First-principles data

Within r2SCAN, a neutral Ba interstitial in BaAlGeF (space group P4/nmm) (32-atom cell) is found to have a largest displacement of a host atom of 1.798 Å. V(Ti)× (site 3 of 3) in InIr4Ti3 (space group #123) (32-site supercell, all Δμ = 0 relative to the elemental phases) was studied in HSE06 (remark: doubtful: it includes the strain energy of another functional's geometry), where its formation energy equals 3.54 eV. Within r2SCAN+rVV10, Sn5Ge9 (space group #44) is found to have a DOS within ~0.4 eV of EF of 0.069 states/eV per atom. A film, in (010) orientation, of Ir5Mn (ca. 11 Å thick, outermost iridium exchanged for cobalt) was studied in vdW-DF-cx, where its DOS within ~0.2 eV of EF equals 1.554 states/eV per atom, its near-EF spin polarization equals -12.77 % and its highest spin moment of any atom equals 1.874 μB. Within r2SCAN, V2PdAu5 (space group I4/mmm) (remark: doubtful: the cell and its end members may not have kept one structure) is found to have a ΔE_mix vs. Pm-3m VPd3 and Pm-3m VAu3 of -6.552 meV atom⁻¹. Sn(Al) (site 2 of 4) in Al8MgSr3 (space group #160) (substitution level 1/32) was studied in r2SCAN, where its lattice parameter a equals 5.708 Å, its cell length c equals 28.68 Å, its average of the 6 shortest interatomic distances from the doping site equals 3.050 Å and its relative variation of the volume per atom equals 0.863 %. Ta(Ti) in a sheet of titanium(IV) sulfide (x_Ta = 6.25%) was studied in r2SCAN, where its DOS within ~0.4 eV of EF equals 0.307 states/eV per atom. V(Co)× (site 2 of 3) in Ni6PdCo5 (space group #65) (cell size N_atoms = 36) was studied in HSE06, where its DOS within ~0.4 eV of EF equals 0.307 states/eV per atom, its near-EF spin polarization equals -36.50 %, its net spin magnetisation per cell equals 42.67 μB and its highest spin moment of any atom equals 2.252 μB.